Simulation summary

Calculations on In2GaPSb2 [I-4m2] (+2% uniaxial strain along [001]) with optB86b-vdW yield an atomic volume of 30.3 Å^3/atom.

With GGA-PBEsol, we obtain for rhombohedral Mo3Zr3Si2 [R32] (+2% biaxial strain in the (0001) plane) an atomic volume of 17.0 Å^3/atom.

Calculations on tetragonal ordered AlAs0.5Sb0.5 [P-4m2] with GGA-PBE yield an atomic volume of 26.8 Å^3/atom.

With PET-MAD-S 1.6 (machine-learned potential), we obtain for hexagonal NbHfP2 [P63mc] an atomic volume of 17.1 Å^3/atom.

With CHGNet 0.3.0 (machine-learned potential), we obtain for tetragonal Pd2BaSb2 [P4/mmm] (+1% biaxial strain in the (001) plane) an atomic volume of 26.7 Å^3/atom.

With GGA-PBEsol, we obtain for TiCoAl2 [Fm-3m] (at 4.5 GPa) an atomic volume of 13.1 Å^3/atom.

Calculations on rhombohedral ordered HgSe0.4Te0.6 [R3m] with Stillinger-Weber (force field) yield an atomic volume of 31.4 Å^3/atom.

Calculations on tetragonal Ta2CaSrO6 [I-42m] (+1.5% biaxial strain in the (110) plane) with MACE-MPA-0 (machine-learned potential) yield an atomic volume of 13.3 Å^3/atom.